Computed values

DFT-r2SCAN predicts that a pair made of an O vacancy and K incorporated on the Sn sublattice (V_O–K_Sn) in tetragonal tin monoxide (charge +1) has an average Bader charge of 2 Sn atoms 3.9 Å from the defect center of 1.33 e, a Q_O (Bader, single atom at r = 4.1 Å from the defect centre) of -1.31 e, an average Bader charge of 2 Sn atoms 4.7 Å from the defect center of 1.31 e, a Q_O (Bader, single atom at r = 4.8 Å from the defect centre) of -1.31 e, an average Bader charge of 2 Sn atoms 5.4 Å from the defect center of 1.31 e and a Q_O (Bader, single atom at r = 5.9 Å from the defect centre) of -1.31 e.

harmonic transition-state theory on optB88-vdW//rev-vdW-DF2 predicts that the decomposition of adsorbed SiCl₄ to adsorbed SiCl₃ and adsorbed Cl on silicon-terminated tetragonal WSi₂(112) with 14.5 extra silicon atoms preadsorbed per square nanometer (1.24 nm² cell) (remark: the same calculation in rev-vdW-DF2 missed its lab check on clean surfaces' barriers; an adsorbed state may be short-lived; the search may have missed a lower arrangement of the layer; the saddle is mainly another motion than the bond's breaking) has a lg(k_fwd/s⁻¹) at 200 °C of 7.6, a lg(k_fwd/s⁻¹) at 300 °C of 8.4 and a lg(k_fwd/s⁻¹) at 400 °C of 9.0.

DFT-PBEsol predicts that a 5-atom Sn cluster on Si(100)-(2×1), with one H on each dimer atom (lowest form found, unreacted with the surface) (remark: the same calculation in r2SCAN+rVV10 missed its lab check; rests on an intact structure that is metastable against reacting with the surface; the program warned about an electronic state) has an energy released per atom on forming the adsorbed cluster from free gas-phase atoms (positive if exothermic) of 2.78 eV.

RPBE predicts that BaF2 (space group Fm-3m) (fluorite-type structure, in tension along [111], other stresses relaxed) (remark: not checked against measurements) has a nominal tensile strain at the stress maximum of 12.5 %.